Calculated properties

GGA-PBEsol gives a film, in (110) orientation, of ZrTiCu (approx. thickness 9 Å, Au instead of the outermost Cu) a density of states within about 0.2 eV of the Fermi level of 1.065 states/eV per atom, a spin polarisation near the Fermi level of 2.10 % and a largest spin moment on one atom of 0.665 μB.

r²SCAN predicts that Nb4Co5Ni3 [#6] has a density of states within about 0.4 eV of the Fermi level of 1.319 states/eV per atom.

GGA-PBEsol predicts that neutral In on the Rh site in RhCu2In [#119] (32-atom supercell, referenced to the pure elements) has a formation energy of 1.4 eV.

GGA-PBEsol predicts that a (11-20)-oriented surface of Bi2AsSe [#166] (10.2-Å-thick slab) has a surface energy of 0.4 J/m2.

HSE predicts that a (001)-oriented surface of HfZn2Ga2 [#63] (7.7-Å-thick slab) (remark: doubtful: it includes the strain energy of another functional's geometry) has a surface energy of 1.6 J/m2.

GGA-PBEsol gives CoCuP [#129] a density of states within about 0.4 eV of the Fermi level of 0.565 states/eV per atom.

HSE gives a (001)-oriented surface of Au5Ag6Ga [#71] (17.9-Å-thick slab) a calculated band gap of 0.0 eV.

r2SCAN+rVV10 gives a Ga substitutional on Pb in TiPdPb [#216] (1-in-8 replacement) (remark: doubtful) a net spin moment of the cell of 0.000 μB and a largest spin moment on one atom of 0.000 μB.

HSE12 gives Al5NP3As [Imm2] a calculated band gap of 2.1 eV.

r2SCAN+D3(BJ) gives a sheet of Pt2SSe3 [P21/m] (2 layers) a cleavage energy of 0.5 J/m2.

r²SCAN predicts that a (110)-oriented surface of MnSn4Te5 [#79] (6.9-Å-thick slab) (remark: not the ground state) has a net magnetic moment of 0.5 μB/atom.

HSE06+D3 predicts that Hf3S2Se3Te [#8] has a mean spacing of the layers of 6.435 Å.

rVV10 gives a two-dimensional crystal of NaSnBr3 [#36] (2-layer) an ionization energy of 6.6 eV.

GGA-PBEsol predicts that a (11-20)-oriented surface of InGa3PAs3 [#160] (10.1-Å-thick slab) has an ionization energy of 5.0 eV.

GGA-PBEsol gives AlIn2Ga3PAs5 [R3] an energy of mixing from In3Ga3PAs5 and Al3Ga3PAs5 in the R3 structure of -0.879 meV/atom.

LDA predicts that a neutral vacancy on the In sublattice (site 1 of 3) in In5P4As [#12] (30-atom supercell, referenced to the pure elements) (remark: doubtful: it includes the strain energy of another functional's geometry) has a formation energy of 2.4 eV.

LDA predicts that the (001) surface of CsC2N5 [C2/c] (9.0 Å film) has an ionization energy of 6.6 eV.

GAM predicts that a (001)-oriented surface of Ca4IrZn [#15] (11.0-Å-thick slab) has a work function of 2.8 eV.

HSE gives a (001)-oriented surface of HfPtGe [#62] (7.6-Å-thick slab) a calculated band gap of 0.0 eV.

MGGAC gives a (110)-oriented surface of Ti2TaGe [#123] (7.0-Å-thick slab) a work function of 4.6 eV.

HSE gives a (0001)-oriented surface of MgAg3In3 [#148] (11.1-Å-thick slab) a calculated band gap of 0.0 eV.

GGA-PBEsol predicts that TlCuTiTe3 [P21/m] has a formation energy of -0.4 eV/atom.

GGA-PBEsol gives Pt6Al5In3Si [#146] a bulk modulus of 155 GPa.

PET-OMat-S (machine-learned potential) predicts that MoPtNi2 [#139] (remark: without LO-TO splitting) has a highest zone-center phonon frequency of 224 cm-1.